Simulation summary

monoclinic HfO$_2$, lithium incorporated on the hafnium sublattice (LiHf), spin state with total moment 0 μB for defect charge -1 and 1 μB for defect charge -2, metastable form of the defect at charge -2 / DD-r2SCAN + one-dimensional multiphonon theory with HSE06 coupling (remark: one charge is never the lowest (negative U); the carrier changes its orbital on the way; one vibration describes it poorly; the host also self-traps holes; other routes probably dominate; such values missed their lab check badly, and real capture can be far faster) / σ$_p$ (direct multiphonon, 300 K, q = -2): 2.3e-19 cm²
O-covered Mo(110) (0.50 ML, threefold sites, 2×1), C atom (in C6H18N3Ti; bonded to 3 H and N; one of 6 alike) of the adsorbed product of the step Ti(NMe2)4 → Ti(NMe2)3* + NMe2*, coverage 0.89 × 10¹⁴ cm⁻² / RPBE ΔSCF on r2SCAN+rVV10 geometries (remark: its lab check passed, but had no case like this; the product may have lower forms) / C 1s binding energy (referenced to the Fermi level, calibrated to one measured line): 285.38 eV
TiNBr$_3$* dissociation into TiBr$_3$* and N* on the N/Ti-terminated TiN(100) surface / harmonic transition-state theory on rev-vdW-DF2 (remark: this method missed its lab check on barriers; the saddle has no imaginary mode on a rigid slab) / log₁₀ of the forward rate constant k$_f$ (s⁻¹) at 200 °C: -13.3 / log₁₀ of the forward rate constant k$_f$ (s⁻¹) at 300 °C: -8.8 / log₁₀ of the forward rate constant k$_f$ (s⁻¹) at 400 °C: -5.5 / log10 of the backward rate constant in site⁻¹ s⁻¹ at 300 °C and unit coverages: 11.9
gas-phase dissociation GeH2(NMe2)⁻ → GeH(NMe2)⁻ + H / ωB97M-V//ωB97X-D3(BJ) (remark: not checked against measurements) / 0 K dissociation energy: 2.96 eV
(111) facet of Al$_3$Sc, Al/Sc-terminated, with adsorbed AlCl, 1.16 nm² surface supercell / optB88-vdW//rev-vdW-DF2 (remark: not checked against measurements) / adsorption energy per adsorbate averaged over the adlayer, 0.9 per square nanometre, negative if bound: -1.95 eV / adsorption energy per adsorbate averaged over the adlayer, 10.3 per square nanometre, negative if bound: -1.90 eV
Ba-site-substituted BaTiO$_3$ in the perovskite structure (2 Ca per 8 f.u.), single SQS, zero stress, space group P4mm / PBEsol (remark: not checked against measurements) / frequency of the lowest optical mode at Γ in the 40-atom cell without LO-TO splitting: 72 cm-1 / frequency of the highest zone-center optical mode (40 atoms per cell, no LO/TO splitting): 793 cm-1
Rh$_2$B [Pnma], relaxed using the r2SCAN functional, b the shortest axis and c the longest / r2SCAN+SOC / average Fermi velocity: 2.57 ×10⁵ m/s
a-InGaZnO$_4$ (cooling rate 3 K/ps), Ga atom (bonded to 5 O; 3.12 Å from the defect) at an O vacancy (charge +2; the missing O was bonded to 3 In; nearest metals In at 2.3 Å, In at 2.6 Å, In at 2.7 Å, Ga at 2.8 Å and Ga at 3.1 Å) / r2SCAN (remark: such values missed their lab check; a learned potential made the glass) / ⁷¹Ga quadrupolar coupling constant C_Q: -7.5 MHz / EFG asymmetry parameter η: 0.79
MoF$_2$ + S channel of gas-phase MoSF$_2$ dissociation / ωB97M-V//ωB97X-D3(BJ) (remark: not checked against measurements) / bond cleavage energy at 0 K: 4.51 eV
P-substituted 4H-SiC (P63mc, 6.25% of C atoms replaced, dopant density 3.0×10²¹ cm⁻³), ordered neutral h-site dopants, 4 Si neighbors, undoped-host lattice (r2SCAN), site sym. 3m, w/o SOC / TASK on r2SCAN geometries (remark: not checked against measurements; another form is close in energy, and other methods may prefer it; its carriers are neither clearly free nor bound; the conduction band edge is ill-defined) / shift on doping of the fourth-lowest level into which the conduction band edge splits: 0.216 eV / spectral weight of the fourth-lowest level into which the conduction band edge splits: 11 %
Cl at the coincidence interface of Rh(111) with two sheets of graphene, most stable site, one solute atom per 0.81 nm², matched at 13:16 surface cells, rotated by 13.9°, graphene strained by -1.6% and -1.6% / r2SCAN+rVV10 (remark: an idealized interface, with no sites tried inside the graphene) / shortest Cl-Rh distance from the solute: 2.35 angstrom / shortest Cl-C distance from the solute: 2.98 angstrom / net atomic charge of the Cl solute (Bader): -0.47 e / Hirshfeld-projected local moment on the Cl impurity atom: 0.00 μB / volume of the Voronoi polyhedron around the Cl solute: 18.3 Å^3
wurtzite-structure AlN with 8.33% of its cation sites occupied by B, cell relaxed to zero stress, single Al$_{44}$B$_4$N$_{48}$ SQS, all units switched together via the layered hexagonal phase / PBEsol / c-axis spontaneous polarization, half the polarization change on switching: 137.7 μC cm⁻²
zinc blende AlN with Ca on 8.33% of the cation sites and Zr on 8.33% of the cation sites, stress-free, one quasi-random Al40Ca4Zr4N48 cell / r2SCAN+rVV10 (remark: not checked against measurements) / cell length a: 4.484 angstrom
aqueous-phase scission of the gallium–phosphorus bond in Ga(OH)$_2$(H$_2$O)-PH$_2$ (a molecular model for GaP) by HF, explicit solvation by 3 further H2O, 1 mol dm⁻³ etchant, mechanism in which the metal first coordinates the new ligand / PBE0-D3(BJ)/SMD//B3LYP-D4 (remark: this method missed its lab check; in ωB97M-V/SMD it lies below a neighboring minimum, so is no barrier from that side; includes the metal's uptake of water; the metal may hold too few waters) / ΔG‡ for Ga-P bond cleavage via TS3 measured from the separated reactants at 25 °C: -9.8 kJ mol⁻¹
the reaction SiCl3N(C(CH3)(NCH(CH3)2))(CH(CH3)2)* → SiCl2N(C(CH3)(NCH(CH3)2))(CH(CH3)2)* + Cl* on Ni/Si-terminated NiSi(111) / harmonic transition-state theory on RPBE//rev-vdW-DF2 / log10 of the backward rate constant in site⁻¹ s⁻¹ at 300 °C and unit coverages: -10.7 / log10 of the fraction of gas-phase collisions with the surface that lead to reaction at 300 °C: -26.2
GaP [F$\bar{4}$3m], Te_P at the (110) APB, laterally shifted from the ideal geometry, q = +1, referenced to the corresponding bulk site / PBEsol on rescaled r2SCAN geometries (VASP) (remark: not checked against measurements; the reference site may not be converged) / site energy at 1.0 Å from the fault center with 1 P and 3 Ga neighbors: 0.275 eV / relative energy of the site adjacent to 4 gallium atoms at a distance of 2.9 Å from the middle of the fault: 0.055 eV / relative energy of the site adjacent to 4 gallium atoms at a distance of 4.8 Å from the middle of the fault: -0.012 eV
4H-SiC [P6$_3$mc], magnesium incorporated on the silicon sublattice (MgSi), 4H, Si(k) site, q = -1, S = 1/2, approx. Cs symmetry / DD-PBE0 on HSE06 geometries / integrated spin density summed over all C sites: 0.92 electrons / integrated spin density summed over all Mg sites: 0.05 electrons / integrated spin density summed over all Si sites: 0.04 electrons
the gas-phase reaction HfH3 → HfH2 + H / a collision-limit estimate on r2SCAN-D4//PBE0-D3(BJ) (remark: not checked against measurements) / upper bound on log10(k∞/s⁻¹) at 200 °C: -18.8 / upper bound on log10(k∞/s⁻¹) at 300 °C: -12.8 / upper bound on log10(k∞/s⁻¹) at 400 °C: -8.5
SiGe cluster model GeH(SiH$_3$)$_2$-H undergoing Ge-H oxidation by aqueous HO$_2$⁻, 3 further explicit waters, etchant at 1 mol/L / ωB97M-V/SMD//B3LYP-D4 (remark: this method missed its lab check) / free energy of the pre-reaction complex with respect to the isolated reactants at 25 °C: 18.3 kJ mol⁻¹ / Gibbs energy ΔG of the post-reactive complex relative to the reactants at infinite separation (25 °C): -328.6 kJ mol⁻¹
wurtzite-structure GaN containing 8.33 at.% calcium and 8.33 at.% zirconium relative to total cations, zero pressure, one Ga$_{40}$Ca$_4$Zr$_4$N$_{48}$ SQS / r2SCAN+rVV10 / mean Z*$_⊥$(Ga), perpendicular to c: 2.67 e / mean BEC of Ga along c: 2.79 e / mean Z*$_⊥$(Ca), perpendicular to c: 2.18 e / mean BEC of Ca along c: 2.40 e / mean Z*$_⊥$(Zr), perpendicular to c: 3.86 e / mean BEC of Zr along c: 4.36 e
WSi$_2$ [I4/mmm], solute Sn atoms, chemical potentials bounded by the elemental phases or spontaneous vacancy formation, competing compounds not considered / RPBE on r2SCAN geometries (remark: not checked against measurements; may not be converged with the cell's size; a lower, disordered structure isn't counted; this route is in doubt) / equilibrium activation energy for diffusion by the interstitial mechanism, relative to its most stable site (W-rich limit): 8.78 eV / equilibrium activation energy for diffusion by the interstitial mechanism, relative to its most stable site (Si-rich limit): 8.33 eV
free pair of neutral beryllium and niobium atoms, lowest-lying state found, unrestricted orbitals / scalar-relativistic Hartree-Fock (remark: unlike r2SCAN's) / number of unpaired electrons (n$_α$ − n$_β$) at r = 1.5 Å: 5 / number of unpaired electrons (n$_α$ − n$_β$) at r = 1.6 Å: 5
zircon-type ZrSiO$_4$, phosphorus incorporated on the zirconium sublattice (PZr) / r2SCAN / minimum P–O interatomic distance in charge state +1: 1.61 angstrom / off-center displacement of P (charge state +1): 0.83 angstrom / minimum P–O interatomic distance in charge state -1: 1.72 angstrom / off-center displacement of P (charge state -1): 0.59 angstrom / minimum P–O interatomic distance in charge state -2: 1.81 angstrom / off-center displacement of P (charge state -2): 0.38 angstrom
the gas-phase dissociative ionization e⁻ + GaMe2(OSiH3) → GaMe2 + SiH3O⁺ (rearranged) + 2 e⁻ / PBE0-D3(BJ)//ωB97X-D3(BJ) (remark: not checked against measurements) / thermodynamic threshold (T = 0 K): 11.01 eV